{"formula": "wurtzite GaN", "case": "Ca_Ga-Cd_Ga pair, charge -1, spin 1/2, about Cs symmetry, nucleus: Ca with 4 N at 2.21 to 2.25 Å, part of the defect, 2.24 Å from the atom with the most spin", "xc": "HSE", "remark": "the isotropic part lacks core polarization", "principal ⁴³Ca hyperfine value (smallest in size) [MHz]": -8.19, "principal ⁴³Ca hyperfine value (middle in size) [MHz]": -8.30, "principal ⁴³Ca hyperfine value (largest in size) [MHz]": -25.0}
{"formula": "amorphous oxide of In and Zn in the atomic ratio 1:2", "case": "In atom (bonded to 6 O; 2.58 Å from the defect) at interstitial H (charge +1; as a hydroxyl; nearest metals Zn at 2.2 Å, Zn at 2.5 Å, In at 2.6 Å, In at 2.6 Å and In at 2.8 Å)", "xc": "r²SCAN", "remark": "not checked against measurements; a learned potential made the glass; without the cell's charged background, about 0.2 eV higher per unit of positive charge; with the core hole its sign may differ", "initial-state In 1s binding-energy shift (relative to its element's mean in the defect-free film) [eV]": -0.41, "initial-state In 1s binding-energy shift (relative to the same atom without the defect) [eV]": 0.28}
{"formula": "bare Mo(110)", "case": "band of the antisymmetric Mo-C stretch of C bonded to three Mo and O (mixed with the skeletal bend at C bonded to three Mo and O; one mode per cell) at the reacting site after the step Ru(dmbd)(CO)3 → Ru(dmbd)(CO)2* + CO* (dmbd = 2,3-dimethylbutadiene), 1.1 nm² cell", "xc": "rev-vdW-DF2", "remark": "not checked against measurements; the product may have lower forms", "infrared intensity (per cell, field normal to the surface) [km/mol]": 0.1}
{"formula": "amorphous Ga2O3", "case": "O atom (bonded to 3 Ga; 2.97 Å from the defect) at an O vacancy (charge +2; the missing O was bonded to 3 Ga; nearest metals Ga at 2.3 Å, Ga at 2.3 Å, Ga at 2.5 Å, Ga at 3.1 Å and Ga at 3.1 Å)", "xc": "HSE06 on r²SCAN geometries", "remark": "such values missed their lab check; a learned potential made the glass", "quadrupole coupling C_Q of ¹⁷O [MHz]": 6.05}
{"formula": "hydroxylated monoclinic HfO2(-111), with 2.3 terminal OH and 2.3 bridging OH per nm²", "case": "C atom (in C6H14O2Ti; bonded to H, O and 2 C; C-O 1.45 Å, C-C 1.52 Å) of the adsorbed product of the step O-H* + O-Ti(OiPr)3* → (O)2Ti(OiPr)2* + iPrOH (earlier: Ti(OiPr)4 binds at O-H and loses OiPr as iPrOH), coverage 0.76 per nm²", "xc": "r²SCAN on r²SCAN+rVV10 geometries", "remark": "the product may have lower forms", "Bader charge of C (ground state) [e]": 0.49, "Bader charge of C (with the core hole, counting its charge) [e]": -0.59, "adsorbate's gain of Bader electrons with the core hole (which overstates the charge transfer)": 0.18}
{"formula": "O interstitial near the SiO2/4H-SiC(11-20) interface", "case": "1.7 Å into the 4H-SiC from interface 2, bonded to 3 Si at charge +2, bonded to 1 C + 1 Si at charge -2", "xc": "TASK", "remark": "one site in one model; a metastable level in HSE06; includes a wider rearrangement of the stack; the defect moves or rebonds away from this site; not converged with the cell's size; the same calculation in HSE06 missed its lab check", "transition level above valence band of 4H-SiC (+2/+1) [eV]": 1.28}
{"formula": "Si2N2O", "sg": "Cmc21", "case": "Co migration by the interstitial mechanism, path: the lowest for long-range travel along one line, charge +1", "xc": "GGA-PBEsol", "remark": "a rival form or path lies close; not checked against measurements", "migration volume (positive if pressure raises the barrier) [Å³]": 7.8}
{"formula": "CdSe:Al (wurtzite, P6₃mc) with Al replacing 1.39% of the Cd atoms (2.4×10²⁰ cm⁻³)", "case": "periodic array of neutral dopants, at the undoped r2SCAN+rVV10 lattice, no spin-orbit coupling", "xc": "r²SCAN", "remark": "the same calculation in HSE06 missed its lab check", "computed change in the band gap on doping (between the host-like band edges) [eV]": -0.007}